Computed values

WMoO6 [Amm2], interstitial H, in the growth that favours it most by r2SCAN with HSE06 band edges → formation energy (EF = Eg/2) -0.60 eV
Sr2ScIrO6 [C2/m], (20-1) surface, ending in half a plane of Sc over 2 O by r2SCAN meta-GGA → Δz of surface Sc (positive away from the slab center) -0.27 Å